| formula | space group | system | theory | result |
|---|---|---|---|---|
| γ-dicalcium silicate | #62 | +2.4% biaxial strain in the (010) plane | HSE06@PBE | calculated lowest direct bandgap 6.031 eV |
| BiHgLi₂ | #216 | - | PET-OMat-S (machine-learned potential) | V/N 23.1 A^3/atom |
| GaSc₅N₆ | #123 | on the lattice of Sc5InN6 | r2SCAN meta-GGA | lowest q = 0 optical phonon frequency ν_opt (minus sign if imaginary) -134.1 cm-1 |
| ordered PbHf₀.₅Ti₀.₅O₃ | #99 | +3% biaxial strain in the (001) plane | DFT-LDA | a-axis length 5.754 Å; lattice constant c 4.039 Å; density ρ 9.148 g/cc; nearest-neighbor distance averaged over all atoms 2.053 Å; d_min(O–first shell) 1.765 Å; maximum distance from O to its first-shell neighbors 2.100 Å |
| Al₂LuLaO₆ | #121 | - | HSE06@PBE | calculated Eg 5.58 eV |
| HfMoN2 | P-6m2 | - | SCAN | heat of formation -1.00 eV/atom |
| Ni₆Ca₄SO₁₆ | #42 | - | r2SCAN meta-GGA | highest spin moment of any atom 1.860 Bohr magnetons |
| strontium peroxide | #139 | at 4 GPa | rev-vdW-DF2 | calculated lowest direct bandgap 3.011 eV |